Simulation summary

Within BLYP, the (110) surface of Mg4La5Al (P4/mmm) (10.9 Å film) is found to have an average DOS within approximately ±0.2 eV of the Fermi level of 1.006 states/eV per atom.

Ca2MgS3 (P-3m1) was studied in MS0, where its hole effective mass (harmonic mean over directions) equals 0.586 m_e.

BiLaCa2O6 (11-20) (R-3) (9.0 Å thick) was studied in r²SCAN+D3(BJ)-ATM, where its calculated smallest direct gap equals 1.994 eV.

Within hybrid DFT (HSE06), Si4C3Ge (Pmc21) is found to have a formation energy from the elements of 0.06 eV atom⁻¹.

MoV6 (11-20) (R-3) (16.7 Å thick) was studied in hybrid DFT (HSE06), where its work function φ equals 4.15 eV.

Within DFT (r2SCAN), a neutral Si vacancy in Pt5AgSi (P4/mmm) (28-atom cell, from the pure elements) is found to have a formation energy E_f of 3.70 eV.

Within DFT (PBEsol), Hf substituting for Y in LiYF4 (I41/a) (1 in 4) is found to have a total spin moment ms of the cell of 1 μB and a largest local spin magnetic moment μ_spin of 0.447 μB.

ZnHgCdS3 (P2_1) was studied in Stillinger-Weber (force field), where its minimum optical phonon frequency ω_min at the Γ point (imaginary modes negative) equals 70.61 1/cm.